rev-vdW-DF2 predicts that the reaction Mo(N(CH3)2)2* + H* → Mo(N(CH3)2)* + HN(CH3)2* on Mo(321) (remark: this method missed its lab check; the saddle is only one stage's, and another may be higher; DFT didn't follow the whole path) has an activation barrier from the separately adsorbed reactants of 1.58 eV.